First-principles data

Formula, Symmetry, System, Functional, Remark, Result, observed
Si2SbAsTe5, P3m1, P3m1 order with 10% unlike pairs, r2SCAN meta-GGA, doubtful: it includes the strain energy of another functional's geometry, ΔE relative to the P3m1 ordered structure (20% unlike pairs) 12.03 meV atom⁻¹, -
In4PAs2Sb, No. 8, under biaxial strain of -1.5% in the (001) plane, MACE-MPA-0 (machine-learned potential), -, volume per atom 29.9 Å³ per atom, -
cubic perovskite SrCoO3, Pm-3m, -, PBE+U, -, density of states N(E) averaged over approximately E_F ± 0.2 eV 0.501 states/eV per atom; near-E_F spin polarization -57.83 %; maximum local spin moment 2.599 μB, "ordered moment 2.5 μB (cubic perovskite, single crystal, for Co, high-pressure synthesis)"
HgO2, No. 205, -, DFT (PBE), -, mass density 8.737 g cm⁻³; mean nearest-neighbour (NN) spacing 1.793 Å; unit-cell parameter a 5.613 Å; mean first-shell distance ⟨R⟩ for the O site 1.460 Å, -
HfZrN2O, No. 8, under biaxial strain of +1.5% in the (010) plane, DFT-LDA, -, electron effective mass 1.76 m_0, -
Ti3MoS2Se6, No. 156, with the lattice vectors of W3MoS2Se6, rev-vdW-DF2, -, mean nearest-neighbour (NN) spacing 2.490 Å; average nearest-neighbor distance at the 6-coordinate Ti site 2.509 Å, -
MnFe2, No. 12, "-2.4% biaxial strain parallel to (010), zero out-of-plane strain", MACE-MPA-0 (machine-learned potential), -, strain energy E_s 15.22 meV atom⁻¹; half-trace of the in-plane stress tensor (compression negative) -11.23 GPa, -
Pt2GeNi, No. 31, -, DFT (PBE), -, formation enthalpy -0.19 eV/atom, -